r2SCAN+rVV10 with HSE06 band edges predicts that the CsS (010)/ZrSe$_{2}$ (0001) heterointerface has a valence band discontinuity ΔE$_{v}$ (positive if higher in the film) of 0.285 eV and a conduction band discontinuity ΔE$_{c}$ (positive if higher in the film) of 2.14 eV.